{"compound": "interstitial H near the Ge(001)/HfO₂ interface", "system": "1.2 Å into the Ge from interface 2, the lower (001) face of Ge against HfO2, bonded to 1 O at charge +1, bonded to 1 O at charge -1", "method": "HISS", "remark": "one site in one model; shallow levels aren't counted; includes a wider rearrangement of the stack; the H stays a proton, with its electrons on the stack's own atoms; its depth differs with its charge", "charge state of lowest formation energy with E_F at the germanium valence band edge [e]": 1, "charge state of lowest formation energy at the Ge conduction band minimum [e]": -1}
{"compound": "amorphous In-Zn mixed oxide with a molar In-to-Zn ratio of 1:5", "system": "Zn atom (bonded to 4 O; 2.58 Å from the defect) at interstitial H (charge +1; as a hydroxyl; nearest metals Zn at 2.2 Å, Zn at 2.3 Å, Zn at 2.4 Å, Zn at 2.5 Å and Zn at 2.6 Å)", "method": "DFT (r2SCAN)", "remark": "not checked against measurements; a learned potential made the glass; without the cell's charged background, about 0.2 eV higher per unit of positive charge; with the core hole its sign may differ", "initial-state Zn 1s core-level binding energy shift relative to the Zn average in the defect-free film [eV]": 0.32, "initial-state Zn 1s core-level binding energy shift relative to the same atom in the defect-free structure [eV]": 0.13}
{"compound": "NaTaO₃ perovskite", "system": "(111) film at 0% biaxial strain, space group Pnma", "method": "DFT (LDA)", "remark": "not checked against measurements; functionals give different space groups", "calculated band-gap energy [eV]": 2.77}
{"compound": "ZrSiO4", "space_group": "I41/amd", "system": "Pb on Si's site, in the growth that favours it most, with chemical potentials relative to the elements of -1.45 eV for Pb and -7.11 eV for Si", "method": "r2SCAN with HSE06 band edges", "remark": "not converged with the cell's size; not checked against measurements", "formation energy in the 0 charge state with the Fermi level at the valence band maximum [eV]": 3.80, "formation energy in the -1 charge state with the Fermi level at the valence band maximum [eV]": 7.77, "formation energy in the -2 charge state with the Fermi level at the valence band maximum [eV]": 11.77, "defect formation energy with E_F halfway between the VBM and CBM [eV]": 3.80}
{"compound": "rhombohedral bismuth selenide", "system": "P-on-Bi substitution (P_Bi)", "method": "hybrid DFT (HSE06)", "remark": "spin-orbit coupling matters here, and is left out; a charge may not be stable; this method missed its lab check", "E(0/+2) - E_VBM [eV]": 0.08, "E_CBM - E(0/+2) [eV]": 0.76}
{"compound": "ordered GeSe₀.₇₅S₀.₂₅", "space_group": "No. 2", "system": "Cr-on-Ge substitution (Cr_Ge), an ordered alloy, on the 2i site with 1 S + 2 Se neighbours at a mean 2.53 Å", "method": "hybrid DFT (HSE06)", "distance between Cr and its nearest neighbor S in the 0 charge state [Å]": 2.43, "Cr off-site displacement, q = 0 [Å]": 0.65, "distance between Cr and its nearest neighbor S in the -1 charge state [Å]": 2.53, "Cr off-site displacement, q = -1 [Å]": 0.72}
{"compound": "copper dialuminide", "space_group": "No. 140", "system": "Cl-O complex (off-center substitutional Cl at the Al site, interstitial O), θ phase structure, 96-site supercell, 2.80 Å apart, sharing 1 host neighbour, Cl beside 3 Al, O beside 3 Al", "method": "DFT (r2SCAN)", "change in relaxation volume upon pair formation [Å^3]": 1.5, "max. displacement of a matrix atom [Å]": 0.52, "net Bader charge of chlorine [e]": -1.03, "shortest chlorine-aluminum distance [Å]": 2.34, "off-centre shift of chlorine relative to its lattice site [Å]": 1.41, "net Bader charge of oxygen [e]": -1.73}
{"compound": "SiO₂(101) (α-cristobalite, single SiOH: 4.9 nm⁻²)", "system": "surface O atom (bonded to Si, and to Al of the adsorbate; 0.3 Å below the adsorbate-free surface's top heavy atom) beside the adsorbed product of the step O-AlMe(OiPr)* → O-AlHMe* + Me2C=O (earlier: AlMe2(OiPr) monomer binds at O-H and loses Me as CH4), coverage 0.61 per nm²", "method": "r2SCAN ΔSCF on r2SCAN+rVV10 geometries", "remark": "its lab check passed, but had no case like this; the product may have lower forms", "O 1s core ionization energy (relative to the vacuum level of the surface with no adsorbate, calibrated using one experimental peak) [eV]": 536.71, "ΔBE(O 1s) vs. the substrate peak [eV]": -1.27, "O 1s initial-state shift vs. the substrate line [eV]": -1.17, "final-state contribution to the O 1s core-level shift relative to the substrate peak [eV]": -0.10}